With LDA on r2SCAN+rVV10 geometries, we obtain for the 180° domain wall on (010) in polar orthorhombic (Pca21) HfO2 (with the tetragonal pattern reversed and the polar layers in register, which is locally Pbca, at +2% biaxial strain across the polar axis) (remark: not checked against measurements) a wall energy of -6.3 mJ/m² and a barrier to translate the whole wall by one step with each O remaining in its original cation tetrahedron of 680.9 mJ/m².